First-principles data

RPBE//r²SCAN+rVV10 predicts that the removal of one surface atom as NbF(g) on initially bare NbN(100), after replacing 2.6 N per nm² by 3 F each (0.78 nm² cell) (remark: not checked against measurements; an upper bound) has an energy required for removal at the least strongly held site found, any ligands being taken from the surface of 6.36 eV.
rev-vdW-DF2//r²SCAN+rVV10 predicts that the removal of one surface atom as SiBr(g) on 4H-SiC(0001) with each top Si singly capped by H, 3.1 H per nm² of which are replaced by Br (in-plane supercell area: 0.98 nm2) (remark: not checked against measurements; an upper bound; on the hexagonally stacked one of this polytype's two terraces) has an energy required for removal at the least strongly held site found, any ligands being taken from the surface of 9.17 eV.
rev-vdW-DF2//r²SCAN+rVV10 predicts that the removal of one surface atom as ZrF4(g) on ZrN(100) + 19.1 F/nm² (adsorbed on the bare surface) (in-plane supercell area: 0.84 nm2) (remark: not checked against measurements; a rebuilt layer, which a real surface needn't reach; an upper bound; the slab may be too thin) has an energy required for removal at the least strongly held site found, any ligands being taken from the surface of 2.21 eV.
rev-vdW-DF2//r²SCAN+rVV10 gives the removal of one surface atom as IrF6(g) on Ir(111), with a quarter layer of O in fcc hollows (2×2), after adsorbing 23.6 F per nm² (1.02 nm² cell) (remark: not checked against measurements; a rebuilt layer, which a real surface needn't reach; an upper bound) an energy required for removal at the least strongly held site found, any ligands being taken from the surface of 1.43 eV.
RPBE//r²SCAN+rVV10 gives the removal of one surface atom as SiCl(g) on initially bare Si(111)-(2×2) adatom–rest-atom surface after adsorption of 3.9 HCl per nm² (in-plane supercell area: 1.53 nm2) (remark: not checked against measurements; a rebuilt layer, which a real surface needn't reach; an upper bound) an energy required for removal at the least strongly held site found, any ligands being taken from the surface of 5.04 eV.
RPBE//r²SCAN+rVV10 gives the removal of one surface atom as GeCl2(g) on Ge(110), each top Ge atom capped by one H, after adsorption of 2.9 HCl nm⁻² (in-plane supercell area: 1.36 nm2) (remark: not checked against measurements; a rebuilt layer, which a real surface needn't reach; an upper bound) an energy required for removal at the least strongly held site found, any ligands being taken from the surface of 0.11 eV.
HSE06//r²SCAN+rVV10 gives the removal of one surface atom as CuCl(g) on formerly bare Cu2O(111) after exchanging 0.8 O per nm² for Cl at 2 Cl per O (in-plane supercell area: 1.24 nm2) (remark: not checked against measurements; a rebuilt layer, which a real surface needn't reach; an upper bound) an energy required for removal at the least strongly held site found, any ligands being taken from the surface of 2.80 eV.
rev-vdW-DF2//r²SCAN+rVV10 gives the removal of one surface atom as WI4(g) on initially bare W(110), after adsorbing 10.6 I per nm² (0.85 nm² cell) (remark: not checked against measurements; a rebuilt layer, which a real surface needn't reach; an upper bound) an energy required for removal at the least strongly held site found, any ligands being taken from the surface of 1.16 eV.
r²SCAN+rVV10 gives the removal of one surface atom as H2O(g) on initially bare anatase TiO2(001), after adsorbing 5.5 HF per nm² (1.28 nm² cell) (remark: not checked against measurements; a rebuilt layer, which a real surface needn't reach; an upper bound; the starting surface has a lower form) an energy required for removal at the least strongly held site found, any ligands being taken from the surface of 1.12 eV.
rev-vdW-DF2//r²SCAN+rVV10 gives the removal of one surface atom as H2O(g) on bare rutile SnO2(110) after adsorption of 4.7 H per nm² (in-plane supercell area: 1.29 nm2) (remark: not checked against measurements; a rebuilt layer, which a real surface needn't reach; an upper bound; electrons probably enter the slab's conduction band, so it's sensitive to the cell and method; sensitive to the slab's thickness) an energy required for removal at the least strongly held site found, any ligands being taken from the surface of 1.49 eV.
rev-vdW-DF2//r²SCAN+rVV10 predicts that the removal of one surface atom as AuCl(g) on Au(111) surface carrying 4.6 adsorbed chlorine atoms per nm², with no termination before adsorption (in-plane supercell area: 0.87 nm2) (remark: not checked against measurements; an upper bound) has an energy required for removal at the least strongly held site found, any ligands being taken from the surface of 3.06 eV.
r²SCAN+rVV10 predicts that the removal of one surface atom as Pd(g) on Pd(111) surface carrying 15.3 adsorbed bromine atoms per nm², with no termination before adsorption (in-plane supercell area: 0.79 nm2) (remark: not checked against measurements; a rebuilt layer, which a real surface needn't reach; an upper bound; its electronic state is in doubt; r2SCAN+rVV10's magnetism here may be an artefact) has an energy required for removal at the least strongly held site found, any ligands being taken from the surface of 4.63 eV.
rev-vdW-DF2//r²SCAN+rVV10 gives the removal of one surface atom as NH3(g) on GaN(10-10) + 12.2 H/nm² (adsorbed on the bare surface) (in-plane supercell area: 0.99 nm2) (remark: not checked against measurements; an upper bound) an energy required for removal at the least strongly held site found, any ligands being taken from the surface of 3.24 eV.
HSE06//r²SCAN+rVV10 gives the removal of one surface atom as H2O(g) on HF/fluorinated Y2O3(111) (bixbyite, 3.1 HF per nm² adsorbed on a surface with 3.1 bridging F per nm²) (in-plane supercell area: 1.94 nm2) (remark: not checked against measurements; a rebuilt layer, which a real surface needn't reach; an upper bound) an energy required for removal at the least strongly held site found, any ligands being taken from the surface of 1.45 eV.
RPBE//r²SCAN+rVV10 predicts that the removal of one surface atom as RuF3(g) on Ru(10-10) surface carrying 17.4 adsorbed fluorine atoms per nm², with no termination before adsorption (in-plane supercell area: 0.92 nm2) (remark: not checked against measurements; a rebuilt layer, which a real surface needn't reach; an upper bound; its electronic state is in doubt; r2SCAN+rVV10's magnetism here may be an artefact) has an energy required for removal at the least strongly held site found, any ligands being taken from the surface of 1.38 eV.
r²SCAN+rVV10 predicts that the removal of one surface atom as TiF4(g) on tetragonal SrTiO3(001) with TiO2 termination, initially bare, after uptake of 5.0 HF/nm² (in-plane supercell area: 1.21 nm2) (remark: not checked against measurements; a rebuilt layer, which a real surface needn't reach; an upper bound) has an energy required for removal at the least strongly held site found, any ligands being taken from the surface of 6.14 eV.